Simulation summary

Within VASP (PBE), the cation-first MgCdTe2/In2AsSb interface with In2AsSb under +0% strain (remark: positive if it keeps its carrier in the second material) is found to have a CBM offset of 0.962 eV. Within HSE06 with PBE spin-orbit shift and PBE potential alignment, In2PAs strained by +0% and capped with In4P3As, anion layer first (remark: positive if it keeps its carrier in the second material) is found to have a CBM offset of 0.140 eV. AlGa3As2Sb2 strained by −0.5% and capped with AlIn3P2As2, anion layer first was studied in our DFT code (PBE) (remark: positive if it keeps its carrier in the second material), where its CBM offset equals 0.0539 eV. Within our DFT code (LDA), cation-first Mg2Zn2Se3Te/In2PAs at −0.3% strain with As–Zn pairs (remark: positive if it keeps its carrier in the second material) is found to have a CBM offset of 0.407 eV. Within our DFT code (LDA), the cation-first GaAs/Ga3InAs4 interface with Ga3InAs4 under −1% strain (remark: positive if it keeps its carrier in the second material) is found to have a CBM offset of 0.152 eV. the cation-first Ga3InPAs3/GaAs interface with GaAs under −0.5% strain was studied in HSE06 with PBE spin-orbit shift and PBE potential alignment (remark: positive if it keeps its carrier in the second material), where its CBM offset equals -0.127 eV.